{"compound": "zinc-blende SiGe", "space_group": "F-43m", "system": "Ir on Si's site, an ordered alloy, in its lowest form at each charge", "method": "r2SCAN", "remark": "not checked against measurements", "relaxation volume ΔV_rel of the +1 charge state, Fermi energy at the valence band edge [Å^3]": 0.1, "relaxation volume of the defect with charge +1, electron chemical potential at the CBM [Å^3]": -2.8, "change in formation energy per unit tensile biaxial strain in the (001) plane for charge state +1 with the Fermi level at the valence band maximum [meV/%]": 0, "rate of change of formation energy with axial tensile strain, stress applied along [110] only, charge +1, electron chemical potential at the valence band maximum [meV/%]": 0}
{"compound": "monoclinic zirconium(IV) oxide", "space_group": "P2₁/c, #14", "system": "C at an interstitial site (Cᵢ), in its lowest form at each charge", "method": "DD-r²SCAN", "remark": "not checked against measurements", "relaxation volume ΔV_rel of the +4 charge state, Fermi energy at the valence band edge [Å^3]": 17.1, "relaxation volume of the defect with charge +4, electron chemical potential at the CBM [Å^3]": 18.3, "change in formation energy per unit tensile biaxial strain in the (001) plane for charge state +4 with the Fermi level at the valence band maximum [meV/%]": 38, "rate of change of formation energy with axial tensile strain, stress applied along [100] only, charge +4, electron chemical potential at the valence band maximum [meV/%]": -69}
{"compound": "TiC", "space_group": "Fm-3m", "system": "B trapped at a vacancy of C, B next to 6 Ti", "method": "r2SCAN", "remark": "rough, from a coarse k-mesh", "defect relaxation volume [Å^3]": 1.8}
{"compound": "ordered Hf₀.₅Zr₀.₅O₂", "space_group": "Pc, #7", "system": "Al at an interstitial site (Alᵢ), an ordered alloy, in the lowest form on its migration path", "method": "r2SCAN", "remark": "a rival form or path lies close; not checked against measurements", "relaxation volume ΔV_rel of the +3 charge state, Fermi energy at the valence band edge [Å^3]": 17.2, "relaxation volume of the defect with charge +3, electron chemical potential at the CBM [Å^3]": 23.5}